Computed values

With SevenNet-l3i5 (machine-learned potential), we obtain for neutral N_i in anti-rutile Ti2N (24-atom cell, Ti-rich) a formation energy of 2.40 eV. Calculations on a neutral Sn-on-Zn antisite (site 2 of 2) in Zn2HfSnO6 (R3) (40-atom cell, from the pure elements) with DFT (PBE) yield a formation energy of 1.89 eV. With PET-OMat-S (machine-learned potential), we obtain for neutral Nb_V in TaNbVN3 (P3m1) (24-atom cell, from the pure elements) a formation energy of 0.00 eV. With MACE-MPA-0 (machine-learned potential), we obtain for a neutral As vacancy (next to 1 Al and 3 In) in In2AlPAs2 (Cm) (36-atom cell, from the pure elements) a formation energy of 2.34 eV.